DFT results

* KInSe2O6 [Pnma], for T = 300 K: r2SCAN lattice contribution to the thermal conductivity parallel to a 1.3 W/m-K, b-axis lattice thermal conductivity 2.5 W/m-K, c-axis phonon thermal conductivity kph 1.2 W/m-K
* SnBi2CaO8 [Cmmm], for T = 600 K: r2SCAN lattice contribution to the thermal conductivity parallel to a 5.9 W/m-K, b-axis lattice thermal conductivity 3.9 W/m-K, c-axis phonon thermal conductivity kph 6.7 W/m-K
* K2Sb4S7 [C2/c], for T = 300 K: r2SCAN+rVV10 κ_lat 0.66 W/m-K, isotopically pure lattice thermal conductivity 0.66 W/m-K, phonon thermal conductivity κph in grains of size 100 nm 0.58 W/m-K, thermal diffusivity α (lattice only) 0.46 mm²/s, volumetric heat capacity at constant volume 1.44 MJ/(m³ K), heat-capacity-weighted anharmonic linewidth-to-frequency ratio in percent 4.9
* Al3Ca3N5 [P-1], for T = 300 K: r2SCAN lattice contribution to the thermal conductivity parallel to a 6.0 W/m-K, b-axis lattice thermal conductivity 4.8 W/m-K, c-axis phonon thermal conductivity kph 5.6 W/m-K
* DyPS4 [I41/acd], for T = 600 K: r2SCAN lattice contribution to the thermal conductivity parallel to a 0.84 W/m-K, b-axis lattice thermal conductivity 0.84 W/m-K, c-axis phonon thermal conductivity kph 0.92 W/m-K
* Ca2GeO4 [P21/c], for T = 300 K: r2SCAN lattice contribution to the thermal conductivity parallel to a 2.0 W/m-K, b-axis lattice thermal conductivity 2.5 W/m-K, c-axis phonon thermal conductivity kph 2.1 W/m-K; vs experimental value: Ca2GeO4 (cunyite, Pnma): thermal conductivity = 0.03 W/(cm K) (298 K, Cr4+-doped laser crystal)
* HfInSbO6 [P-31c], for T = 300 K: r2SCAN κ_lat 9.5 W/m-K, isotopically pure lattice thermal conductivity 9.6 W/m-K, phonon thermal conductivity κph in grains of size 100 nm 5.3 W/m-K, thermal diffusivity α (lattice only) 3.8 mm²/s, volumetric heat capacity at constant volume 2.53 MJ/(m³ K), heat-capacity-weighted anharmonic linewidth-to-frequency ratio in percent 1.2
* Sr3BaSb2O [I4mm], for T = 300 K: r2SCAN+rVV10 κ_lat 2.7 W/m-K, isotopically pure lattice thermal conductivity 2.7 W/m-K, phonon thermal conductivity κph in grains of size 100 nm 1.9 W/m-K, thermal diffusivity α (lattice only) 2.1 mm²/s, volumetric heat capacity at constant volume 1.26 MJ/(m³ K), heat-capacity-weighted anharmonic linewidth-to-frequency ratio in percent 2.3
* VGaO4 [Cmcm], for T = 600 K: r2SCAN lattice contribution to the thermal conductivity parallel to a 7.2 W/m-K, b-axis lattice thermal conductivity 5.6 W/m-K, c-axis phonon thermal conductivity kph 5.4 W/m-K
* ScYO3 [Ibca], for T = 300 K: r2SCAN κ_lat 7.4 W/m-K, isotopically pure lattice thermal conductivity 7.4 W/m-K, phonon thermal conductivity κph in grains of size 100 nm 4.7 W/m-K, thermal diffusivity α (lattice only) 3.0 mm²/s, volumetric heat capacity at constant volume 2.44 MJ/(m³ K), heat-capacity-weighted anharmonic linewidth-to-frequency ratio in percent 1.9; vs experimental value: ScYO3 (cubic sesquioxide, Ia-3): thermal conductivity = 4.1 W/(m K) (single crystal, undoped)
* CaTi2O5 [Pbam], at 600 K: r2SCAN lattice contribution to the thermal conductivity parallel to a 1.6 W/m-K, b-axis lattice thermal conductivity 2.9 W/m-K, c-axis phonon thermal conductivity kph 2.3 W/m-K
* Y2ZnSe4 [Fd-3m], at 600 K: r2SCAN+rVV10 κ_lat 2.1 W/m-K, isotopically pure lattice thermal conductivity 2.1 W/m-K, phonon thermal conductivity κph in grains of size 100 nm 1.4 W/m-K, thermal diffusivity α (lattice only) 1.3 mm²/s, volumetric heat capacity at constant volume 1.54 MJ/(m³ K), heat-capacity-weighted anharmonic linewidth-to-frequency ratio in percent 3.7
* VSmO4 [I41/a], for T = 300 K: r2SCAN κ_lat 6.7 W/m-K, isotopically pure lattice thermal conductivity 6.8 W/m-K, phonon thermal conductivity κph in grains of size 100 nm 4.6 W/m-K, thermal diffusivity α (lattice only) 2.7 mm²/s, volumetric heat capacity at constant volume 2.49 MJ/(m³ K), heat-capacity-weighted anharmonic linewidth-to-frequency ratio in percent 1.6
* Y3InO6 [R-3], at 300 K: r2SCAN lattice contribution to the thermal conductivity parallel to a 13 W/m-K, b-axis lattice thermal conductivity 13 W/m-K, c-axis phonon thermal conductivity kph 12 W/m-K
* PtSe2 [R-3m], at 600 K: r2SCAN+rVV10 κ_lat 27 W/m-K, isotopically pure lattice thermal conductivity 27 W/m-K, phonon thermal conductivity κph in grains of size 100 nm 14 W/m-K, thermal diffusivity α (lattice only) 15 mm²/s, volumetric heat capacity at constant volume 1.80 MJ/(m³ K), heat-capacity-weighted anharmonic linewidth-to-frequency ratio in percent 0.72
* CeBS3 [Pna21], at 300 K: r2SCAN κ_lat 1.4 W/m-K, isotopically pure lattice thermal conductivity 1.4 W/m-K, phonon thermal conductivity κph in grains of size 100 nm 1.0 W/m-K, thermal diffusivity α (lattice only) 0.84 mm²/s, volumetric heat capacity at constant volume 1.64 MJ/(m³ K), heat-capacity-weighted anharmonic linewidth-to-frequency ratio in percent 2.7
* MgGa2I8 [C2/m], at 300 K: r2SCAN+rVV10 κ_lat 0.44 W/m-K, isotopically pure lattice thermal conductivity 0.44 W/m-K, phonon thermal conductivity κph in grains of size 100 nm 0.39 W/m-K, thermal diffusivity α (lattice only) 0.43 mm²/s, volumetric heat capacity at constant volume 1.03 MJ/(m³ K), heat-capacity-weighted anharmonic linewidth-to-frequency ratio in percent 5.4
* Al2Se3 [P3m1], for T = 300 K: r2SCAN+rVV10 κ_lat 7.6 W/m-K, isotopically pure lattice thermal conductivity 7.9 W/m-K, phonon thermal conductivity κph in grains of size 100 nm 5.2 W/m-K, thermal diffusivity α (lattice only) 4.7 mm²/s, volumetric heat capacity at constant volume 1.64 MJ/(m³ K), heat-capacity-weighted anharmonic linewidth-to-frequency ratio in percent 1.8
* Ba2SiS4 [P21/m], for T = 300 K: r2SCAN+rVV10 lattice contribution to the thermal conductivity parallel to a 1.1 W/m-K, b-axis lattice thermal conductivity 1.4 W/m-K, c-axis phonon thermal conductivity kph 1.4 W/m-K
* open-framework Si (Si24), for T = 300 K: r2SCAN κ_lat 65 W/m-K, isotopically pure lattice thermal conductivity 68 W/m-K, phonon thermal conductivity κph in grains of size 100 nm 21 W/m-K, thermal diffusivity α (lattice only) 42 mm²/s, volumetric heat capacity at constant volume 1.53 MJ/(m³ K), heat-capacity-weighted anharmonic linewidth-to-frequency ratio in percent 0.33; vs experimental value: Si (diamond cubic, Fd-3m): thermal conductivity = 150 W/(m K) (300 K)
* perovskite RhNdO3, for T = 300 K: r2SCAN κ_lat 7.7 W/m-K, isotopically pure lattice thermal conductivity 7.7 W/m-K, phonon thermal conductivity κph in grains of size 100 nm 5.3 W/m-K, thermal diffusivity α (lattice only) 2.8 mm²/s, volumetric heat capacity at constant volume 2.69 MJ/(m³ K), heat-capacity-weighted anharmonic linewidth-to-frequency ratio in percent 1.7
* GaMnCaSrO5 [C2], for T = 300 K: r2SCAN+U κ_lat 3.6 W/m-K, isotopically pure lattice thermal conductivity 3.6 W/m-K, phonon thermal conductivity κph in grains of size 100 nm 2.7 W/m-K, thermal diffusivity α (lattice only) 1.4 mm²/s, volumetric heat capacity at constant volume 2.60 MJ/(m³ K), heat-capacity-weighted anharmonic linewidth-to-frequency ratio in percent 2.6
* WCu2Te4 [P-42m], for T = 600 K: r2SCAN+rVV10 lattice contribution to the thermal conductivity parallel to a 2.0 W/m-K, b-axis lattice thermal conductivity 2.0 W/m-K, c-axis phonon thermal conductivity kph 0.49 W/m-K
* In4MnMgSe8 [R3m], for T = 600 K: r2SCAN+rVV10 lattice contribution to the thermal conductivity parallel to a 1.5 W/m-K, b-axis lattice thermal conductivity 1.5 W/m-K, c-axis phonon thermal conductivity kph 1.5 W/m-K